DFT results

| Crystal | Space group | Case | Theory | Result |
|---|---|---|---|---|
| Co2GeSiW | Cmcm, No. 63 | - | DFT-LDA | volume per atom 12.4 Å3/atom |
| Au3Sc4Sn | R-3m, No. 166 | tin-site zinc, 1 in every 4 substituted | r²SCAN | a 4.841 angstrom; cell parameter along the c axis 23.59 angstrom; average distance from the impurity site to the 14 nearest atoms 3.075 angstrom; change in cell volume per atom -2.204 % |
| GeNSc3 | P4/mbm, No. 127 | - | HSE12+SOC | calculated bandgap 0.00 eV |
| Ba2Bi2Mg | Cmc21, No. 36 | (100) face, 7.5 Å thick film | r²SCAN | ionisation energy 3.40 eV |